Compound; Symmetry; System; Theory; Remark; Result
C; Fd-3m; in shear on (001) along [100], other stresses relaxed; r2SCAN; past the first instability in r2SCAN; "true shear stress (at 31.5% shear strain) 133.5 GPa; true shear stress (at 35% shear strain) 134.4 GPa; true shear stress (at 38.5% shear strain) 132.1 GPa; true shear stress (at 42% shear strain) 119.6 GPa"
unsupported 8-cation-layer ZrO2 (-101) slab cleaved from the monoclinic P21/c phase; -; with 2 × (O replaced by 2 F) on each face per 35 Å² cell; r2SCAN+rVV10; not checked against measurements; "effective coordination number in cation layer 1 (counted from the surface, mean of both faces) 5.9; effective coordination number in cation layer 2 (counted from the surface, mean of both faces) 7.1; effective coordination number in cation layer 3 (counted from the surface, mean of both faces) 6.7; effective coordination number in cation layer 4 (counted from the surface, mean of both faces) 6.8"
rutile-structured TiO2 with Ti-site co-substitution of 2 Zn and 4 Ta per 12-f.u. supercell; -; lowest arrangement found, stress-free, space group Cmm2, the ideal rutile cell's axes a ≤ b; PBEsol on r2SCAN+rVV10 geometries; not checked against measurements; "mean Born effective charge of Ta along a 7.72 e; mean Born effective charge of Ta along b 7.72 e; mean Born effective charge of Ta along c 7.77 e; mean Born effective charge of Ti along a 5.84 e; mean Born effective charge of Ti along b 5.84 e; mean Born effective charge of Ti along c 6.54 e"
gaseous TiF2(NH2); -; name: amidodifluorotitanium; ωB97M-V//ωB97X-D3(BJ); "a ground state's spin is unsure; spin-contaminated"; change in the anion's energy on relaxing from the neutral's geometry -0.09 eV